compound; space group; case; theory; remark; result
RuRhPt2Al4; P4mm; -; PBEsol; -; "N(E) within ~0.2 eV of EF 0.288 states/eV per atom; GH 77.80 GPa; Young's modulus (Voigt–Reuss–Hill average) 207.7 GPa; elastic stiffness coefficient c11 266.2 GPa; elastic stiffness coefficient c12 216.0 GPa; elastic stiffness coefficient c13 137.8 GPa"
cubic ZrNiCu4; No. 216; -; LDA; -; N(E) within ~0.2 eV of EF 0.433 states/eV per atom
tetragonal SnSi2; No. 141; keeping the GeSi2 lattice; PBEsol; -; N(E) within ~0.2 eV of EF 0.057 states/eV per atom
hcp Ag; No. 194; +0.75% [11-20]/[0001] shear strain; HSE06; -; "N(E) within ~0.2 eV of EF 0.252 states/eV per atom; Fermi-surface average of vF 14.53 10⁵ m/s; elastic strain energy 0.002 meV per atom; shear stress τ 0.095 GPa"
tetragonal BaGa3Al; No. 107; -; PBEsol; -; N(E) within ~0.2 eV of EF 0.298 states/eV per atom
trigonal TaHf4VC3; No. 156; keeping the TaNb4VC3 lattice; r2SCAN; doubtful; N(E) within ~0.2 eV of EF 0.766 states/eV per atom
L12 TiPt3; -; -; rSCAN; doubtful; N(E) within ~0.2 eV of EF 0.368 states/eV per atom
Ti3Pt5; P4/mmm; -; BEEF-vdW; -; N(E) within ~0.2 eV of EF 0.549 states/eV per atom
CaY3Pt4Cd2; C2; -; PBEsol; -; N(E) within ~0.2 eV of EF 0.540 states/eV per atom
Hf2CO; P4/nmm; -; PBEsol; -; "N(E) within ~0.2 eV of EF 0.336 states/eV per atom; Young's modulus (Voigt–Reuss–Hill average) 247.0 GPa; elastic stiffness coefficient c11 396.1 GPa; elastic stiffness coefficient c12 194.4 GPa; elastic stiffness coefficient c13 91.76 GPa; elastic stiffness coefficient c33 493.4 GPa"
tetragonal Mn2B; No. 140; -; LDA; -; N(E) within ~0.2 eV of EF 0.814 states/eV per atom
Y4BiP2Se; P2/m; -; r2SCAN; -; N(E) within ~0.2 eV of EF 0.258 states/eV per atom
B2 PdCu; No. 221; 16 GPa; SCAN; -; "N(E) within ~0.2 eV of EF 0.831 states/eV per atom; Fermi-surface average of vF 3.530 10⁵ m/s"
Cu5Al; F-43m; on the lattice of Cu5Sn; r2SCAN+SOC; -; N(E) within ~0.2 eV of EF 0.430 states/eV per atom
CrAs2; C2/m; +1.5% uniaxial strain along [001]; PBEsol; -; "N(E) within ~0.2 eV of EF 0.415 states/eV per atom; elastic strain energy 2.253 meV per atom; longitudinal stress in uniaxial tension (+) or compression (−) 3.450 GPa"
Sc2AgSn; Fm-3m; -; vdW-DF-cx; -; "N(E) within ~0.2 eV of EF 1.074 states/eV per atom; Fermi-surface average of vF 1.907 10⁵ m/s; GH 32.36 GPa; Young's modulus (Voigt–Reuss–Hill average) 86.44 GPa; elastic stiffness coefficient c11 105.1 GPa; elastic stiffness coefficient c12 78.98 GPa"